DFT results

crystal & space group & system & method & remark & result \\
\hline
the reaction H2O* → OH* + H* on Ru(0001) precovered with 1.3 hfac per nm² & - & 1.59 nm² cell, hfac: hexafluoroacetylacetonate & optB88-vdW//rev-vdW-DF2 & the same calculation in rev-vdW-DF2 missed its lab check on clean surfaces' barriers; the barrier may be too high, as the path starts above the reactants' lowest state; any barrier to entering the layer is left out & E_TS relative to the gas-phase reactant 0.19 eV \\
Zr-doped Σ7 (321)[-111] symmetric tilt grain boundary in fcc Cu & - & 0.96 nm² per solute atom & RPBE & the same calculation in r2SCAN missed its lab check & ΔE_seg for the most stable segregation site, bulk Cu substitutional reference (negative = attractive) -1.03 eV \\
wurtzite GaN & P63mc & interstitial F next to interstitial F, charge -2, Cs symmetry, local vibrational mode: the 2nd highest of 3 found about its light atoms, shared by the defect's F and F, in a phonon gap & r²SCAN & - & mode kinetic energy fraction on the second of the defect's two F atoms 0.34; proportion of the vibrational mode's kinetic energy carried by one atom of the defect's fluorine pair 0.33; fractional contribution of a nearby nitrogen atom to the kinetic energy of the mode (greater of 2 such contributions) 0.08; fraction of the mode's kinetic energy on a nearby N atom (smaller contribution of 2 such atoms) 0.08; fraction of the mode's kinetic energy on a Ga atom 1.91 Å from the defect's F atom 0.03; tilt of the oscillation direction away from the c-axis for the other F atom of the defect complex 29 ° \\
amorphous oxide of In and Zn in the atomic ratio 5:1 & - & In atom (bonded to 5 O; 3.34 Å from the defect) at an O vacancy holding two H (charge +2; as one H on metal and a hydroxyl; the missing O was bonded to 3 In; nearest metals In at 2.0 Å, In at 2.3 Å, In at 2.7 Å, Zn at 2.8 Å and In at 3.5 Å) & r²SCAN & such values missed their lab check, which had only other elements; a learned potential made the glass & C_Q(¹¹⁵In) 211 MHz; quadrupolar asymmetry parameter η_Q 0.76 \\
alpha-cristobalite SiO2 (101) surface carrying 4.9 × 10¹⁴ single silanols/cm² & - & band of the antisymmetric deformation of CH3 bonded to Si (6 modes per cell) at the reacting site before the step O-SiMe3* + WF6 → O-WF5* + SiMe3F (earlier: SiMe3(NMe2) binds at O-H and loses NMe2 as HNMe2), cell area 1.6 nm² & r2SCAN+rVV10 & not checked against measurements & surface-normal component of the infrared intensity per cell 9.9 km/mol \\
amorphous-phase ZrSiO4 & - & reaction Zr-O + NH3 → Zr-NH2 + H-O of one molecule with one Zr-O bond, mean value for 3 representative bonds & r2SCAN+rVV10 & this method missed its lab check on reaction energies; a learned potential made the glass; the search is unsure in glasses with a metal; at some sites the attacked bond doesn't fully break; at some sites it includes a lasting rearrangement of the glass & overall reaction energy from the free gas molecule and guest-free glass to the product (negative if downhill) 0.89 eV \\
paired Al_Zr and V_O at the 180° DW on (010) in o-ZrO2 (Pca2_1) & - & sign change of the tetragonal order parameter at a locally Pbca wall, polar sheets in register, charge +1 defect at (x, y, z) = (0, 0, 0) and (-0.25, -0.25, -0.25) of the nonpolar parent cell, 3-fold O site, one such defect every 54 Å² of wall, O crosses the metal plane during wall migration & HSE06 on r2SCAN+rVV10 geometries & not checked against measurements & domain-wall motion barrier without the defect, for the same wall area 0.768 eV \\
niobium disilicide & P6_222 & germanium diffusion via vacancies, replacing silicon, with a silicon-site vacancy as its partner & r²SCAN & - & Bader charge on Ge in the most stable configuration -0.50 e; m_Ge, lowest-energy state 0 μ_B; relaxation volume in the lowest-energy state 1.0 Å^3; minimum Ge-Nb distance in the ground state 2.61 Å; minimum Ge-Si distance in the ground state 2.63 Å \\
bare In0.5Ga0.5As(110) & - & etch step CH3Cl(g) → CH3 (on 1 As) + Cl (on 1 In) (CH3Cl breaking its C-Cl bond), 1.46 nm² cell & r2SCAN+rVV10 & not checked against measurements; the alloy is an ordered stand-in & E_a (from the adsorbed state) 0.62 eV; transition-state energy relative to the separated reactants 0.04 eV; reverse activation barrier 1.53 eV; overall reaction barrier, taken as the greatest climb from any state to one after it 0.62 eV \\
In adatom on free-standing O-doped 1H-WSe2 monolayer (one upper-face Se replaced by O) & - & - & HSE06+rVV10 on r2SCAN+rVV10 geometries & the same calculation in r2SCAN+rVV10 missed its lab check & energy at the most stable site relative to an adatom on the pristine sheet -0.44 eV \\
(10-10) facet of LaCl3 & - & reaction La(OCH3)2* + Cl* + CH3OH(g) → La(OCH3)3* + HCl(g) at a top La atom (originally bonded to 8 Cl), 1.96 nm² surface cell & ωB97M-V//r2SCAN+rVV10 & not checked against measurements; a state may be metastable & reaction energy for uptake of the ligand 0.71 eV \\
O vacancy near the interface of HfO2 on SiO2 on Si(001) & - & 4.6 Å deep in a-HfO2, measured from interface 3, the 2nd SiO2/HfO2 interface, 3-fold Hf-coordinated site & HSE06 & one site in one model; one charge is only metastable; includes a wider rearrangement of the stack; not converged with the cell's size; a lower structure may be missing; this method missed its lab check & +2/+1 trap level above the silicon valence band edge 1.22 eV; energy from the +2/+1 defect level up to the conduction band minimum of silicon -0.10 eV; E(+2/+1) − E_V, with E_V of amorphous HfO2 4.45 eV; E_C − E_t (+2/+1, a-HfO2) 1.10 eV; E(+2/+1) − E_V, with E_V of amorphous SiO2 5.08 eV; E_C − E_t (+2/+1, a-SiO2) 2.39 eV \\
gaseous SbMe2(NiPr2) & - & name: (diisopropylamido)dimethylantimony & ωB97X-D3(BJ) & - & central atom–ligand distance d(Sb–C) 2.144 Å; R_Sb–N 2.013 Å; angle C-Sb-C 94 °; minimum C-Sb-N angle 97 °; θ_max(C–Sb–N) 99 ° \\
the reaction TiCpCl3* → TiCpCl2* + Cl* on Si-terminated C54-TiSi2(111) precovered with 7.3 CH3 per nm² & - & 1.36 nm² cell & harmonic transition-state theory on rev-vdW-DF2 & this method missed its lab check on clean surfaces' barriers; the surface itself rearranges; the layer rearranges into a lower form than its reference; the barrier may be too high, as the path starts above the reactants' lowest state; counts from the reactant's rearranged layer; the top may be too high, as its layer is in a higher form than the reactant's; may include a further rebuilding of the surface; may be too fast, as any rise to the separated fragments isn't counted & log10(k_f/s⁻¹) at 200 °C -0.1; log10(k_f/s⁻¹) at 300 °C 2.0; log10(k_f/s⁻¹) at 400 °C 3.6 \\
clean p(2×2)-reconstructed Si0.5Ge0.5(100) surface with asymmetric dimers & - & C atom (bonded to H and 2 O) of intact adsorbed HCOOH, θ = 0.82 nm⁻² & HSE06 ΔSCF on r2SCAN+rVV10 geometries & not checked against measurements; one random arrangement of the alloy; less sure, as electrons probably drifted into a level that the hole pulls down & C 1s XPS peak shift on the binding-energy scale (zero at C bonded to H and 2 O in gas-phase HCOOH) -2.30 eV \\
amorphous multicomponent oxide with In, Ga and Zn cations in a mole ratio of 1:3:6 & - & Zn atom (neighbours O at 1.98, 2.03, 2.13 and 2.39 Å; H at 1.69 Å; nearest metal Zn at 2.84 Å; 1.69 Å from the defect) at interstitial H (charge -1; as H on metal; nearest metals Zn at 1.7 Å, Zn at 1.9 Å, Zn at 2.0 Å, Zn at 3.1 Å and Zn at 3.4 Å) & r²SCAN & not checked against measurements; a learned potential made the glass; usually not the lowest form at this charge; includes a lasting rearrangement of the glass; without the cell's charged background, about 0.2 eV higher per unit of positive charge; with the core hole its sign may differ & ΔE_B(Zn 1s, initial state) with respect to the pristine-film Zn average 0.50 eV; Zn 1s binding energy shift in the initial-state approximation, relative to the same atom without the defect 0.89 eV \\
bare β-Mo2N(001) & - & ordered monolayer of the thiol C18H38S (R-SH → RS* + ½ H2, R = octadecyl), 5.54 molecules per nm², 1 per cell & rev-vdW-DF2 & this kind of calculation missed its lab check; r2SCAN+rVV10's magnetism here may be an artefact & monolayer thickness (top atom of the uncoated surface to top atom of the molecules, excluding H) 23.0 Å \\
AlH(CH3)2(ad) → Al(CH3)2(ad) + H(ad) on Al/Rh-terminated RhAl(110) precovered with CH3 at 7.9 × 10¹⁴ cm⁻² & - & surface cell area 1.01 nm² & optB88-vdW//rev-vdW-DF2 & the same calculation in rev-vdW-DF2 missed its lab check on clean surfaces' barriers; the surface itself rearranges; the layer rearranges into a higher form than its reference, and a lower one may exist; any barrier to entering the layer is left out & E_TS relative to the gas-phase reactant -0.33 eV \\
amorphous multicomponent oxide with In, Ga and Zn cations in a mole ratio of 3:2:1 & - & O atom (bonded to 4 In; 3.77 Å from the defect) at interstitial H (charge -1; as H on metal; nearest metals In at 1.8 Å, In at 2.2 Å, Ga at 3.0 Å, Zn at 3.6 Å and In at 3.7 Å) & LAK on r2SCAN geometries & such values missed their lab check; a learned potential made the glass; usually not the lowest form at this charge; includes a lasting rearrangement of the glass & nuclear quadrupole coupling constant C_Q of ¹⁷O -1.89 MHz \\
Si(100)-(2×1), with one H on each dimer atom & - & reaction Si-H* + Ge2H6 → Si-GeH3* + GeH4 (ligand exchange on a hydrogen-ended surface; GeH3 = germyl), 1.18 nm² cell & r2SCAN+rVV10 & - & ΔE_ZPE for the forward barrier from the adsorbed state -0.10 eV; zero-point energy correction to the transition-state energy relative to the separated reactants -0.07 eV; ΔZPE of adsorption prior to reaction 0.03 eV; zero-point vibrational energy (ZPVE) correction to the energy of reaction, from separated reactants to separated products -0.07 eV \\
α-alumina & R-3c & F(O)–N(O), charge +1, spin 1/2, about C1 symmetry, nucleus: Al with 5 O at 1.82 to 2.03 Å and 1 N at 2.10 Å, 2.1 Å from the atom with the most spin & DD-PBE0 on HSE06 geometries & - & ²⁷Al C_Q 3.64 MHz; ∫(ρ↑ − ρ↓) dV over the atom's Voronoi cell 0.018 electrons \\
cobalt monosilicide & P2_13 & free-standing (110) slab, 1.86 nm thick,, 36 atomic planes, top and bottom surfaces Si-terminated, each truncated 0.58 Å outside the adjacent Co/Si plane, at 300 K with current in the [001] direction & PBEsol on rescaled r2SCAN geometries & not checked against measurements; functionals differ widely on its moments & ballistic conductance per unit width at E − E_F = -0.2 eV 5.98 G₀/nm; ballistic conductance per unit width at E − E_F = -0.1 eV 5.04 G₀/nm; ballistic conductance per unit width at E − E_F = +0.1 eV 4.90 G₀/nm; ballistic conductance per unit width at E − E_F = +0.2 eV 4.03 G₀/nm \\
first intermediate in the aqueous cleavage of the Si-Si bond of Si(SiH3)(OH)2-SiH3 (a cluster model of silicon) by HF2⁻ & - & 2 further explicit waters, etchant at 1 mol/L, associative path; at this point: adduct & ωB97M-V/SMD//B3LYP-D4 & - & Wiberg bond index (WBI) for the Si-Si bond to the departing group 0.91; charge of the central Si in Knizia's intrinsic atomic orbital scheme 1.14 e; q_IAO(leaving Si) 0.30 e; Wiberg index of the Si–F bond just formed 0.40 \\
MoN & Pnma & F migration by the interstitial mechanism, in the fastest direction, along [010], under 1 bar each of HF and H2, as if the solution stayed dilute and no compound formed & r2SCAN+rVV10 + harmonic transition-state theory on rescaled r2SCAN geometries and vibrations & not checked against measurements; the defect's cell may have distorted, which slightly raises its energy; the small cell strains the saddle, raising its energy & log₁₀[Φ/(atoms m⁻¹ s⁻¹)] at 100 °C -63.0; log₁₀[Φ/(atoms m⁻¹ s⁻¹)] at 400 °C -27.4; log₁₀[Φ/(atoms m⁻¹ s⁻¹)] at 800 °C -10.8 \\